compound & space group & case & theory & remark & result \\
\hline
a-InGaZnO$_{4}$ & - & In atom (neighbours O at 2.12, 2.18, 2.21, 2.25, 2.33 and 2.48 Å; nearest metal Zn at 3.14 Å; 4.6 Å from the defect) at an O vacancy (charge +1; the missing O was bonded to 3 In and 1 Zn; nearest metals In at 2.1 Å, In at 2.3 Å, In at 2.4 Å, Zn at 2.4 Å and Zn at 3.0 Å) & r2SCAN & a learned potential made the glass; it may ionize in a larger cell; this form is never the stable one in HSE06 & local s spin magnetization inside the PAW sphere 0.009 electrons; p-orbital spin population in the atom's PAW sphere 0.003 electrons; d-projected spin population within the atomic PAW sphere 0.001 electrons \\
clean (0001) facet of Ru & - & reaction Hf(NMe2)4 → C8H23HfN4* + H* (by C-H scission; Hf(NMe2)4 = tetrakis(dimethylamido)hafnium) at a full inhibitor layer of butanethiol (bound by BuSH → C4H9S* + ½ H2; 5.7 per nm²), surface cell area 1.57 nm², p = 10 Pa & transition-state theory on rev-vdW-DF2//r2SCAN+rVV10 & not checked against measurements; a surface atom is drawn up, over an unknown barrier; from a constrained structure, not a true saddle; the final products' energy is unknown; with estimated vibrations & log10 of the net rate per site in s⁻¹ at 150 °C, for this reaction in the absence of competing ones -62.2; log10 of the net rate per site in s⁻¹ at 250 °C, for this reaction in the absence of competing ones -51.6; log10 of the net rate per site in s⁻¹ at 350 °C, for this reaction in the absence of competing ones -44.4 \\
rearranged form of bare C54-TiSi2(001), after adsorbing 15.3 H per nm² & - & simulation cell with a 1.57 nm² cross-section parallel to the surface & r2SCAN+rVV10 & a rebuilt layer, which a real surface needn't reach; from a provisional projection & mean H-Ti ICOHP (added H bonded to 1 Si and 1 Ti) -1.35 eV; mean H-Ti bond order ICOBI (added H bonded to 1 Si and 1 Ti) 0.22; mean H-Si ICOHP (added H bonded to 1 Si and 1 Ti) -4.50 eV; mean H-Si bond order ICOBI (added H bonded to 1 Si and 1 Ti) 0.58 \\
one cesium atom on free-standing graphene with a double vacancy whose 4 edge atoms are replaced by oxygen & - & - & rev-vdW-DF2 on r2SCAN+rVV10 geometries & not checked against measurements & through-plane migration barrier across the sheet from the landing site 5.79 eV \\
p(2×2) asymmetric-dimer reconstruction of clean Ge(100) & - & B atom (in B2H6; bonded to 3 H, and to Ge of the surface) of reacted B2H6 (rearranged), adsorption density 0.78 nm⁻² & PBEsol ΔSCF on r2SCAN+rVV10 geometries & its lab check passed, but had no case like this; other products may be lower & B 1s XPS binding energy referred to the vacuum level of the surface before adsorption and calibrated to a single measured peak 193.36 eV \\
Si monolayer on Ge(001)-(2×1), bare except at the reaction site & - & reaction H* + H* → H2(g) (recombinative desorption) at neighbouring atoms of two dimers in one row (Si-H and Si-H), cell cross-section 2.56 nm² parallel to the surface & HSE06-D3(BJ)//r2SCAN+rVV10 & not checked against measurements; a bare dimer is flat rather than buckled in some state; a state with two lone dangling bonds may have a lower, spin-polarized form & ΔE$_{rxn}$ (separated products) 1.85 eV; reaction energy, final state = products on the surface before desorption 2.03 eV \\
unsupported (110) nanosheet comprising 4 cationic layers of orthorhombic Pbcn-HfO$_{2}$ & - & H$_{2}$O adsorbed on both surfaces at 2 per 39 Å² each, indexed to lattice parameters 4.9, 5.7 and 5.2 Å & r2SCAN+rVV10 & not checked against measurements; sensitive to the arrangement of H; the k-mesh can miss a band edge & ionisation energy I (mean of top and bottom faces) 7.45 eV; mean of the top- and bottom-surface EAs 1.92 eV; calculated band gap (counting any surface states) 5.52 eV \\
wurtzite-type Al$_{0.67}$Sc$_{0.33}$N containing Hf at 12.5% of cation sites and charge-balancing cation vacancies at 4.17% of cation sites & - & σ = 0, single SQS configuration, Al$_{24}$Sc$_{16}$Hf$_{6}$N$_{48}$ & r2SCAN+rVV10 & - & effective number of nearest neighbors of N 3.7; average bond length of N 1.980 Å \\
the reaction CH2CHOH* → CH2COH* + H* on Ir(111) & - & - & r2SCAN+rVV10//rev-vdW-DF2 & not checked against measurements & reaction energy E$_{rxn}$, non-interacting separate adsorbates -0.39 eV \\
amorphous In-Ga-Zn oxide (In:Ga:Zn = 1:3:2) & - & Ga atom (neighbours O at 1.83, 1.86, 1.87 and 1.89 Å; nearest metal Ga at 3.09 Å; 2.32 Å from the defect) at interstitial H (charge +1; as a hydroxyl; nearest metals Ga at 2.3 Å, Zn at 2.4 Å, Ga at 3.3 Å, Zn at 3.3 Å and Zn at 3.4 Å) & LAK ΔSCF on r2SCAN geometries & not checked against measurements; a learned potential made the glass; without the cell's charged background, about 0.2 eV higher per unit of positive charge & Ga 2p chemical shift in binding energy, referenced to the average of all Ga sites in the defect-free film 0.73 eV \\
Zr(NMe2)4 adsorbed on 4H-SiC(0001), with one OH on each top Si atom & - & coverage 1.02 per nm², reacted: ZrC8H26N4 (with H2 from the surface, on O) & HSE06-D3//r2SCAN+rVV10 & not checked against measurements; an idealized termination; other products may be lower & reaction energy for chemisorption from the gas, with reaction at the surface (negative = exothermic) -2.63 eV \\
bixbyite In$_{2}$O$_{3}$ & - & P$_\text{O}$, charge +1, C1 symmetry, local vibrational mode: the only one, mainly a stretch of O-P & r2SCAN & its lab check passed, but had no case like this & harmonic vibrational frequency 745 cm-1; harmonic LVM frequency with one ¹⁶O located 1.70 Å from the defect P replaced by ¹⁸O 718 cm-1 \\
the aqueous cleavage of the Zr-O bond of Zr(OH)3-OSi(OH)3 (a cluster model of a silicate of Zr) by F⁻ & - & 3 further explicit waters, etchant at 1 mol/L, a path on which the metal first binds the new group & ωB97M-V/SMD//B3LYP-D4 & this method missed its lab check; the metal has fewer neighbors than in many solids, so may react far more easily than its film; the metal may hold too few waters; ωB97M-V's barriers on metals are below measured ones; forms with a further bridge, which can be much lower, were left out & gas-phase electronic energy term in the Gibbs free energy barrier ΔG‡ at 25 °C 25.1 kJ mol⁻¹; contribution of implicit solvation to the free energy of activation at 25 °C 27.2 kJ mol⁻¹; ΔZPE‡ at 25 °C -3.0 kJ mol⁻¹; thermal enthalpy term in the activation free energy at 25 °C -2.7 kJ mol⁻¹; ΔG‡ − ΔH‡ at 25 °C (entropic term, −TΔS‡) 4.1 kJ mol⁻¹ \\
layered hexagonal (held flat) AlN with Zn on 8.33% of the cation sites and Si on 8.33% of the cation sites & - & clamped to the wurtzite phase's (0001) plane at +1% biaxial strain, one quasi-random Al40Zn4Si4N48 cell & r2SCAN+rVV10 & not checked against measurements & unit-cell edge length a 3.132 Å; lattice parameter c 4.404 Å \\
sapphire (Al$_{2}$O$_{3}$) & - & Br$_\text{O}$, spin-polarized, total moment 1 μB at charge state +4 and 2 μB at charge state +3, not the lowest-energy structure but a metastable one at charge state +3 & r2SCAN & it has rearranged away from the named sites; one charge is never the lowest (negative U); the spin is unsure; an unsure charge correction; this method missed its lab check & (3+/4+) CTL above the VBM 0.47 eV; (3+/4+) CTL below the CBM 6.68 eV \\
ordered Hf$_{0.5}$Zr$_{0.5}$O$_{2}$ & Cmmm & La$_\text{Hf}$ & DD-RSH-CAM & - & La–O nearest-neighbour bond length for charge +1 2.23 Å; off-center displacement of La (charge state +1) 0.57 Å; La–O nearest-neighbour bond length for charge 0 2.25 Å; off-center displacement of La (charge state 0) 0.35 Å; La–O nearest-neighbour bond length for charge -1 2.29 Å; off-center displacement of La (charge state -1) 0.11 Å \\